Calculated properties

When thermal ALD of NiAl on Al/Ni-terminated NiAl(110) from Ni(iPr-amd)2, then AlCl3, then H2 (doses: 10 Pa for 2 s then 100 Pa for 10 s then 100 Pa for 10 s, with 5 s purges, iPr-amd: N,N'-diisopropylacetamidinate) is calculated with a mean-field microkinetic model on optB88-vdW//rev-vdW-DF2 (worse than guessing on published processes) (remark: this model missed its lab check; the precursor already loosens a ligand as it lands; the model has no sink for the precursor's carbon, so any that stays limits growth; no growth of NiAl, with solid AlN favoured; that may be false, as this functional puts deposition too far uphill), the net Al GPC at 100 °C is 0.00 atoms/nm², the net Ni GPC at 100 °C is 0.015 atoms/nm², the net Al GPC at 200 °C is 0.018 atoms/nm² and the net Ni GPC at 200 °C is 0.0053 atoms/nm².